crystal  system  functional  remark  result
amorphous HfO2 surface bearing 6.7 OH groups per nm²  reaction Hf(NMe2)4 → HfC8H24N4(H)* (in which the surface's O-H bond parts, with what it took from the surface in brackets; Hf(NMe2)4 = tetrakis(dimethylamido)hafnium) at a full inhibitor layer of (dimethylamino)dimethyl(3,3,3-trifluoropropyl)silane (bound by SiMe2(C2H4CF3)(NMe2) + H* → SiC5H10F3* + C2H7N; 1.7 per nm²), less one molecule per cell,, 1.19 nm² slab cell, gas phase at 10 Pa  transition-state theory on rev-vdW-DF2//r2SCAN+rVV10  not checked against measurements; a product has no bond to the surface, and might desorb; one patch of a glass that a learned potential made; the product can fall back, so it assumes a further step that takes 1 s; with estimated vibrations  log10 of the net rate per site in s⁻¹ at 150 °C, for this reaction in the absence of competing ones -10.3; log10 of the net rate per site in s⁻¹ at 250 °C, for this reaction in the absence of competing ones -12.3; log10 of the net rate per site in s⁻¹ at 350 °C, for this reaction in the absence of competing ones -13.7
NH2-functionalized α-cristobalite SiO2(101) (4.9 groups nm⁻²)  reaction N-H* + Ru(tmm)(CO)3 → N-Ru(CO)3(tmm·H)* (Ru(tmm)(CO)3 = tricarbonyl(trimethylenemethane)ruthenium), A = 1.63 nm² per cell  ωB97M-V//r2SCAN+rVV10  not checked against measurements; the slab has a lower form; the surface is metastable, as it has a lower form  reaction energy with the products still adsorbed, referenced to the separated reactants -0.31 eV